{"compound": "gas-phase DEA channel Ni(CO)3(PF3) + e⁻ → Ni(CO)3 + PF3⁻", "method": "B2GP-PLYP-D3(BJ)//ωB97X-D3(BJ)", "remark": "not checked against measurements", "0 K thermochemical threshold energy [eV]": 1.94}
{"compound": "gas-phase dissociative ionization e⁻ + mmp → CH3OCH2C(O)CH3 + CH3⁺ + 2 e⁻", "system": "parent molecule: 1-methoxy-2-methyl-2-propoxyl radical", "method": "B2GP-PLYP-D3(BJ)//ωB97X-D3(BJ)", "remark": "not checked against measurements", "0 K thermochemical threshold energy [eV]": 9.85}
{"compound": "dissociative electron attachment to gas-phase TeOCl yielding TeCl⁻ + O", "method": "ωB97M-V//ωB97X-D3(BJ)", "remark": "not checked against measurements", "0 K thermochemical threshold energy [eV]": 1.16}
{"compound": "gas-phase dissociative electron attachment e⁻ + ZrCl(NMe2)2 → Zr(NMe2)2⁻ + Cl", "method": "PBE0-D3(BJ)//ωB97X-D3(BJ)", "remark": "not checked against measurements", "0 K thermochemical threshold energy [eV]": 5.14}
{"compound": "gas-phase ion-pair formation e⁻ + Al(allyl)2 → Al(allyl)⁺ (rearranged) + allyl⁻ + e⁻", "method": "ωB97M-V//ωB97X-D3(BJ)", "remark": "not checked against measurements", "0 K thermochemical threshold energy [eV]": 8.07}
{"compound": "MoFCl⁺ formation from gas-phase MoF2Cl (e⁻ + MoF2Cl → MoFCl⁺ + F + 2e⁻)", "method": "r2SCAN-D4//ωB97X-D3(BJ)", "remark": "not checked against measurements", "0 K thermochemical threshold energy [eV]": 14.03}
{"compound": "gas-phase dissociative electron attachment e⁻ + SeCl(SMe) → Se(SMe)⁻ + Cl", "method": "r2SCAN-D4//ωB97X-D3(BJ)", "remark": "not checked against measurements", "0 K thermochemical threshold energy [eV]": 0.68}
{"compound": "gas-phase dissociative ionization e⁻ + As(iPr)Cl2 → AsCl2⁺ + iPr + 2 e⁻", "method": "PBE0-D3(BJ)//ωB97X-D3(BJ)", "remark": "not checked against measurements", "0 K thermochemical threshold energy [eV]": 11.08}
{"compound": "reaction InF(NH2)2(g) + e⁻ → In(NH2)2⁺(g) + F⁻(g) + e⁻", "method": "CCSD(T)//ωB97X-D3(BJ)", "remark": "not checked against measurements", "0 K thermochemical threshold energy [eV]": 8.29}
{"compound": "the gas-phase dissociative electron attachment e⁻ + WH6 → WH5⁻ + H", "method": "PBE0-D3(BJ)//ωB97X-D3(BJ)", "remark": "not checked against measurements", "0 K thermochemical threshold energy [eV]": 1.34}
{"compound": "gas-phase EI fragmentation pathway SnCl(NH2) + e⁻ → [SnCl]⁺ + NH2 + 2e⁻", "method": "B2GP-PLYP-D3(BJ)//ωB97X-D3(BJ)", "remark": "not checked against measurements", "0 K thermochemical threshold energy [eV]": 10.38}
{"compound": "dissociative electron capture by gaseous PdI2 to give PdI + I⁻", "method": "ωB97M-V//ωB97X-D3(BJ)", "remark": "not checked against measurements; unsure, as CCSD(T) disagrees", "0 K thermochemical threshold energy [eV]": -1.60}
{"compound": "dissociative ionization of gaseous TaOBr2 into TaBr2 + O⁺ + 2 e⁻ by electron impact", "method": "r2SCAN-D4//ωB97X-D3(BJ)", "remark": "not checked against measurements; a ground state's spin is unsure", "0 K thermochemical threshold energy [eV]": 21.95}
{"compound": "reaction NbO2F(g) + e⁻ → NbOF⁺(g) + O⁻(g) + e⁻", "method": "CCSD(T)//ωB97X-D3(BJ)", "remark": "not checked against measurements; some of this molecule's thresholds have a large triples correction", "0 K thermochemical threshold energy [eV]": 13.50}
{"compound": "dissociative electron capture by gaseous RuF3Cl to give RuF3 + Cl⁻", "method": "PBE0-D3(BJ)//ωB97X-D3(BJ)", "remark": "not checked against measurements; a ground state's spin is unsure", "0 K thermochemical threshold energy [eV]": -1.03}
{"compound": "gas-phase dissociative electron attachment e⁻ + ReO3Me → ReO2Me⁻ + O", "method": "CCSD(T)//ωB97X-D3(BJ)", "remark": "not checked against measurements; a large triples correction", "0 K thermochemical threshold energy [eV]": 4.46}
{"compound": "the gas-phase dissociative electron attachment e⁻ + RuOCl3 → RuCl3 + O⁻", "method": "ωB97M-V//ωB97X-D3(BJ)", "remark": "not checked against measurements; unsure, as CCSD(T) disagrees", "0 K thermochemical threshold energy [eV]": 2.43}
{"compound": "gas-phase dissociative electron attachment e⁻ + Hf(MeCp)Me → HfMe + MeCp⁻", "method": "ωB97M-V//ωB97X-D3(BJ)", "remark": "not checked against measurements; spin-contaminated", "0 K thermochemical threshold energy [eV]": 2.70}
{"compound": "dissociative electron ionisation of an isolated TiO molecule into Ti⁺, neutral O and 2 outgoing electrons", "method": "ωB97M-V//ωB97X-D3(BJ)", "remark": "not checked against measurements; unsure, as CCSD(T) disagrees", "0 K thermochemical threshold energy [eV]": 13.10}
{"compound": "gas-phase dissociative electron attachment e⁻ + GaBr3(PMe3) → GaBr2(PMe3) + Br⁻", "method": "ωB97M-V//ωB97X-D3(BJ)", "remark": "not checked against measurements", "0 K thermochemical threshold energy [eV]": 0.54}
{"compound": "gas-phase dissociative ionization e⁻ + SnH(NMe2)2 → SnH(NMe2) + NMe2⁺ + 2 e⁻", "method": "r2SCAN-D4//ωB97X-D3(BJ)", "remark": "not checked against measurements; a ground state's spin is unsure; the ion is taken intact, though it has a lower isomer", "0 K thermochemical threshold energy [eV]": 9.61}
{"compound": "gas-phase dissociative electron attachment e⁻ + SiMeBr2 → SiBr2⁻ + CH3", "method": "r2SCAN-D4//ωB97X-D3(BJ)", "remark": "not checked against measurements", "0 K thermochemical threshold energy [eV]": 0.54}
{"compound": "gas-phase dissociative electron attachment e⁻ + AuMe(N2) → Au(N2)⁻ + CH3", "method": "PBE0-D3(BJ)//ωB97X-D3(BJ)", "remark": "not checked against measurements", "0 K thermochemical threshold energy [eV]": 1.12}
{"compound": "the gas-phase ion-pair formation e⁻ + Y(SiH3)3 → Y(SiH3)2⁺ + SiH3⁻ + e⁻", "method": "r2SCAN-D4//ωB97X-D3(BJ)", "remark": "not checked against measurements; a ground state's spin is unsure", "0 K thermochemical threshold energy [eV]": 7.23}
{"compound": "the gas-phase dissociative electron attachment e⁻ + OsI3 → OsI2 + I⁻", "method": "B2GP-PLYP-D3(BJ)//ωB97X-D3(BJ)", "remark": "not checked against measurements", "0 K thermochemical threshold energy [eV]": -0.56}
{"compound": "reaction ScCl3(PH3)(g) + e⁻ → ScCl2(PH3)⁺(g) + Cl⁻(g) + e⁻", "method": "PBE0-D3(BJ)//ωB97X-D3(BJ)", "remark": "not checked against measurements", "0 K thermochemical threshold energy [eV]": 7.94}
{"compound": "ion-pair process e⁻ + FeF(CO)2 → [FeF(CO)]⁻ + [CO]⁺ + e⁻ (gas phase)", "method": "ωB97M-V//ωB97X-D3(BJ)", "remark": "not checked against measurements; unsure, as CCSD(T) disagrees; a ground state's spin is unsure; spin-contaminated", "0 K thermochemical threshold energy [eV]": 13.69}
{"compound": "gas-phase dissociative electron attachment e⁻ + SnCl(NMe2) → Sn(NMe2)⁻ + Cl", "method": "r2SCAN-D4//ωB97X-D3(BJ)", "remark": "not checked against measurements", "0 K thermochemical threshold energy [eV]": 3.39}
{"compound": "dissociative electron capture by gaseous RuClBr to give RuCl + Br⁻", "method": "r2SCAN-D4//ωB97X-D3(BJ)", "remark": "not checked against measurements", "0 K thermochemical threshold energy [eV]": 0.37}
{"compound": "formation of the OH⁺ fragment ion via e⁻ + B(OH) → B + OH⁺ + 2e⁻ in the gas phase", "method": "PBE0-D3(BJ)//ωB97X-D3(BJ)", "remark": "not checked against measurements", "0 K thermochemical threshold energy [eV]": 19.62}
{"compound": "gas-phase dissociative ionization e⁻ + Sn(OH)(OiPr) → Sn(OiPr)⁺ + OH + 2 e⁻", "method": "B2GP-PLYP-D3(BJ)//ωB97X-D3(BJ)", "remark": "not checked against measurements", "0 K thermochemical threshold energy [eV]": 10.30}
{"compound": "the gas-phase ion-pair formation e⁻ + TiClBr → TiBr⁺ + Cl⁻ + e⁻", "method": "r2SCAN-D4//ωB97X-D3(BJ)", "remark": "not checked against measurements; an electronic state is unsure", "0 K thermochemical threshold energy [eV]": 8.45}